NaTc3Rh3P4 (#187), (10-11) facet by PET-MAD → MLIP transition-state energy for N2 dissociation on MLIP-relaxed structures 0.19 eV, adsorption energy of intact N2 from a machine-learned potential, with geometries optimized by the same potential -1.18 eV, MLIP energy of adjacent coadsorbed N2 fragments (MLIP-relaxed structures) -1.56 eV